Simulation summary

[PBEsol on HSE06 geometries] Si3N4 on the polar faces of Al0.25Ga0.75N, model's only N atom bonded to three Ga and one H in the Al0.25Ga0.75N in a stack (remark: atoms' shifts narrowly missed their lab check; one small model of the interface): initial-state N 1s binding-energy shift (relative to the mean line inside the Al0.25Ga0.75N) = 0.51 eV